Computed values

* LiTaO3 (Cmcm): WC energy per atom referenced to the R3c structure 191.3 meV per atom
* ilmenite NaNbO3: GGA-PBE energy per atom referenced to the R3c structure -12.03 meV per atom
* LiNbO3 (Pnma): GGA-PBE energy per atom referenced to the R3c structure 84.35 meV per atom
* TiRuO3 (Cc): SevenNet-l3i5 (machine-learned potential) energy per atom referenced to the R3c structure -2.81 meV per atom